Computed values

According to PBEsol, a 2D sheet of tantalum diselenide has an electronic density of states near the Fermi level (within about 0.2 eV) of 0.595 states/eV per atom.
At the rigid-ion Morse (force field) level, Mg2ZnO3 (P3m1) (P3m1 order with 33% unlike pairs) shows a V/N of 11.9 Å³/atom.